Calculated properties

With hybrid DFT (HSE06), we obtain for Ni on the Hf site in monoclinic HfO2 (P21/c, monoclinic) (charge -2, 2 unpaired electrons) a minimum principal value of the onsite force-constant tensor Φii of the nickel atom of 7.9 eV/Å², an on-site force constant of Ni along the intermediate principal axis of 8.1 eV/Å² and a Ni self-force constant along the stiffest principal axis of 13.6 eV/Å².